Calculated properties

At the HSE06 hybrid DFT level, the Taᵢ defect in cubic GaAs (charge +2, spin 3/2, about Td symmetry, nucleus: Ga with 4 As at 2.44 to 2.48 Å, 4.72 Å from the atom with the most spin, mean of 12 alike) (remark: the isotropic part lacks core polarization) shows a principal ⁶⁹Ga hyperfine value (smallest in size) of 6.97 MHz, a principal ⁶⁹Ga hyperfine value (middle in size) of 7.03 MHz and a principal ⁶⁹Ga hyperfine value (largest in size) of 8.47 MHz.
According to HSE06 hybrid DFT, the Ca(Ga)-Hᵢ associate in monoclinic Ga₂O₃ (charge +1, spin 1/2, on the Ga site with 6 O at a mean 2.00 Å, about C1 symmetry, nucleus: Ga with 6 O at 1.94 to 2.07 Å, 4.39 Å from the atom with the most spin) (remark: the isotropic part lacks core polarization) has a principal ⁶⁹Ga hyperfine value (smallest in size) of -8.22 MHz, a principal ⁶⁹Ga hyperfine value (middle in size) of -10.5 MHz and a principal ⁶⁹Ga hyperfine value (largest in size) of -10.7 MHz.
According to HSE06 hybrid DFT, the Al(Ga)-Mn(Ga) associate in wurtzite GaN (P6₃mc) (charge -1, spin 5/2, about C1 symmetry, nucleus: Ga with 4 N at 1.90 to 1.96 Å, 3.2 Å from the atom with the most spin, mean of 2 alike) (remark: the isotropic part lacks core polarization) has a principal ⁶⁹Ga hyperfine value (smallest in size) of 7.59 MHz, a principal ⁶⁹Ga hyperfine value (middle in size) of 8.41 MHz and a principal ⁶⁹Ga hyperfine value (largest in size) of 9.68 MHz.
According to HSE06 hybrid DFT, Ga on Al's site next to Ti on Al's site in wurtzite AlN (P63mc) (charge 0, spin 1/2, about C1 symmetry, nucleus: Ga with 4 N at 1.93 to 1.96 Å, part of the defect, 3.19 Å from the atom with the most spin) (remark: the isotropic part lacks core polarization) has a principal ⁶⁹Ga hyperfine value (smallest in size) of 52.4 MHz, a principal ⁶⁹Ga hyperfine value (middle in size) of 53.3 MHz and a principal ⁶⁹Ga hyperfine value (largest in size) of 62.0 MHz.
According to HSE06 hybrid DFT, the Ga(Al)-V(Al) associate in α-Al₂O₃ (R3̄c) (charge 0, spin 3/2, about C1 symmetry, nucleus: Ga with 6 O at 1.87 to 2.06 Å, part of the defect, 2.03 Å from the atom with the most spin) (remark: a state with opposed spins is lower; the ground state is unsure; the isotropic part lacks core polarization) has a principal ⁶⁹Ga hyperfine value (smallest in size) of -28.2 MHz, a principal ⁶⁹Ga hyperfine value (middle in size) of -30.1 MHz and a principal ⁶⁹Ga hyperfine value (largest in size) of -31.3 MHz.
According to HSE06 hybrid DFT, the O(P)-Te(P) associate in zinc-blende GaP (charge +1, spin 1/2, about C1 symmetry, nucleus: Ga with 4 P at 2.36 Å, 3.87 Å from the atom with the most spin, the lower in isotropic coupling's size of 2 such) (remark: this charge is never the stable one; the isotropic part lacks core polarization) has a principal ⁶⁹Ga hyperfine value (smallest in size) of 102 MHz, a principal ⁶⁹Ga hyperfine value (middle in size) of 103 MHz and a principal ⁶⁹Ga hyperfine value (largest in size) of 118 MHz.
According to HSE06 hybrid DFT, the Ga(Si)-Ga(Si) associate in 4H-SiC (P6₃mc) (4H polytype, charge -1, spin 1/2, on the hexagonal site of Si and the hexagonal site of Si, about Cs symmetry, nucleus: Ga with 4 C at 1.98 to 2.03 Å, part of the defect, 2.01 Å from the atom with the most spin, mean of 2 alike) (remark: the isotropic part lacks core polarization) has a principal ⁶⁹Ga hyperfine value (smallest in size) of -71.5 MHz, a principal ⁶⁹Ga hyperfine value (middle in size) of -145 MHz and a principal ⁶⁹Ga hyperfine value (largest in size) of -148 MHz.